DFT results

* BeZnS2 [P-4m2]: DFT-LDA energy of mixing from ZnS and BeS in the F-43m structure 28.97 meV/atom
* BeZn3S4 [P-43m]: LC-ωPBE (remark: doubtful: it includes the strain energy of another functional's geometry) energy of mixing from ZnS and BeS in the F-43m structure 20.38 meV/atom